- oxidative addition Ru(CH2CHCH2)2(g) + HCl(g) → RuH(CH2CHCH2)2Cl(g): collision theory for hard spheres 5 Å across (remark: not checked against measurements; no saddle was found, and the real rate may be far lower; may be far slower at low pressure) base-10 logarithm of an upper limit to the limiting high-pressure rate constant k∞ in cm³ molecule⁻¹ s⁻¹ at 100 °C -9.4, base-10 logarithm of an upper limit to the limiting high-pressure rate constant k∞ in cm³ molecule⁻¹ s⁻¹ at 200 °C -9.3, base-10 logarithm of an upper limit to the limiting high-pressure rate constant k∞ in cm³ molecule⁻¹ s⁻¹ at 300 °C -9.3, base-10 logarithm of an upper limit to the limiting high-pressure rate constant k∞ in cm³ molecule⁻¹ s⁻¹ at 400 °C -9.3
- gas-phase conversion of Rh(CH3O)Cl2 to Rh(CH3O)2Cl via protonolysis by CH3OH with release of HCl: collision-limit rate theory on PBE0-D3(BJ)//ωB97X-D3(BJ) (remark: the same calculation in ωB97M-V missed its lab check on rates; no saddle was found, and the real rate may be far lower) base-10 logarithm of an upper limit to the limiting high-pressure rate constant k∞ in cm³ molecule⁻¹ s⁻¹ at 100 °C -14.9, base-10 logarithm of an upper limit to the limiting high-pressure rate constant k∞ in cm³ molecule⁻¹ s⁻¹ at 200 °C -14.0, base-10 logarithm of an upper limit to the limiting high-pressure rate constant k∞ in cm³ molecule⁻¹ s⁻¹ at 300 °C -13.3, base-10 logarithm of an upper limit to the limiting high-pressure rate constant k∞ in cm³ molecule⁻¹ s⁻¹ at 400 °C -12.9